{"compound": "Ru5Rh", "space_group": "Pmm2", "system": "+1.5% uniaxial strain along [100]", "method": "PBE", "atomic volume [Å³ per atom]": 13.9}
{"compound": "InAl2N3", "space_group": "Cc", "method": "PET-MAD-S 1.6 (machine-learned potential)", "atomic volume [Å³ per atom]": 11.9}
{"compound": "MnPt6Si", "space_group": "P4/mmm", "method": "PBEsol", "remark": "not the ground state", "atomic volume [Å³ per atom]": 14.5}
{"compound": "HfSi2N4", "space_group": "Cc", "system": "at 6 GPa", "method": "GFN1-xTB (tight binding)", "atomic volume [Å³ per atom]": 10.9}
{"compound": "BaSrMg4P4", "space_group": "P-3m1", "method": "PET-MAD-S 1.6 (machine-learned potential)", "atomic volume [Å³ per atom]": 24.2}
{"compound": "ZrTa2C3", "space_group": "P-3m1", "system": "+0.8% uniaxial strain along [0001]", "method": "r2SCAN", "atomic volume [Å³ per atom]": 11.7}
{"compound": "La2Au2MgSn", "space_group": "P3m1", "method": "SCAN", "atomic volume [Å³ per atom]": 26.0}
{"compound": "Pb3ZrTi2O9", "space_group": "P4mm", "system": "-1.2% biaxial strain in the (100) plane", "method": "PBE", "atomic volume [Å³ per atom]": 14.2}